First-principles data

nickel silicide NiSi (Pnma), Mg randomly substituted for Si, 12% of Si sites, equivalent to 6.2 per 100 total lattice sites / DFT (PBEsol) (remark: a cell changed shape, which a film might not allow) / typical nearest-neighbor distance d(Mg–Mg) 3.14 angstrom / typical shortest Mg–Si distance for each Mg atom 2.73 angstrom / typical shortest Mg–Ni distance for each Mg atom 2.46 angstrom / typical nearest-neighbor distance d(Si–Si) 2.63 angstrom / typical shortest Si–Ni distance for each Si atom 2.25 angstrom / typical nearest-neighbor distance d(Ni–Ni) 2.58 angstrom